ordered Hf0.5Zr0.5N(11-20) surface (P-6m2, #187), 7.9 Å film / GGA-PBE / electron work function 3.76 eV
α-quartz GeO2 (P3221), (0001) surface, 7.6 Å film / HSEsol / valence band maximum below the vacuum level 9.57 eV
ZrPtSe2Te2 (Pm), sheet, 1 layer / r2SCAN+rVV10 (remark: doubtful) / electron affinity (EA) 4.75 eV
ordered CdS0.5Se0.5 (R3m, #160) / PET-MAD-S 1.6 (machine-learned potential) / E_form -0.79 eV/atom
8H-SiC (P63mc), P substituting for Si (site 3 of 4), 12.5% P / r²SCAN / calculated HOMO-LUMO energy gap ΔEHL 0.000 eV
Cd2Sb2Sr(11-20) surface (P-3m1, #164), 9.4 Å film / r²SCAN / electron affinity (EA) 3.12 eV
rock-salt AsY (Fm-3m, #225) / GGA-PBEsol / density of states within about 0.4 eV of the Fermi energy 0.133 states/eV per atom / isotropically averaged Drude plasma energy 2.572 eV / orientationally averaged ρλ figure of merit 54.50 10⁻¹⁶ Ω m²
CoCu4(100) surface (C2/m, #12), 7.3 Å film / GGA-PBEsol / E_surf 2.06 J/m²
pyrite-type P2Si / GGA-PBEsol / density of states within about 0.4 eV of the Fermi energy 0.142 states/eV per atom
Ba2HfZrO6 (P4/mmm), Sc substituting for Hf, 1 in 4 / r²SCAN (remark: doubtful) / ΔE_sub 2.98 eV
Ga3Sc2AlN6 (P31m), (10-10) surface, 9.9 Å film / GGA-PBE / electron affinity (EA) 2.13 eV
MgO3Si(100) surface (C2/m, #12), 20.8 Å film / PBE+D3(BJ) (remark: doubtful: it includes the strain energy of another functional's geometry) / E_surf 1.37 J/m²